Task: estimate the PBEsol result for Ge3TiO8 (space group P2/m).
Answer: average electron effective mass 0.44 m_e

Task: estimate the r²SCAN result for rhombohedral Cd₃InScO₆ (space group R3m, no. 160).
Answer: average electron effective mass 0.21 m_e

Task: estimate the LDA result for monoclinic SnGe₃SSe₃ (space group Pm, no. 6) (at 1 GPa).
Answer: average electron effective mass 0.20 m_e

Experimentally, SiO2 (amorphous) has an electron mass of 0.5 m_e (film, tunnelling effective mass, thermally grown thin oxide, Fowler-Nordheim tunnelling).
Q: What does PBE give for SiO2 (space group Pna21) (+1.5% shear strain between [100] and [010])?
A: The average electron effective mass is 0.55 m_e.

Task: estimate the r²SCAN result for trigonal CdHgTe₂ (space group P3m1, no. 156) (remark: doubtful: the gap is so narrow that the bands may be inverted).
Answer: average electron effective mass 0.03 m_e

Task: estimate the mBJ result for rhombohedral lithium indium ditelluride (space group R3m, no. 160).
Answer: average electron effective mass 0.15 m_e

Task: estimate the PBE result for hexagonal trilithium bismuthide (space group P6₃/mmc, no. 194) (-0.8% uniaxial strain along [0001]).
Answer: average electron effective mass 0.28 m_e

Q: What does PBE give for rhombohedral SrMgOS (space group R3m, no. 160) (at 16 GPa)?
A: The average electron effective mass is 0.48 m_e.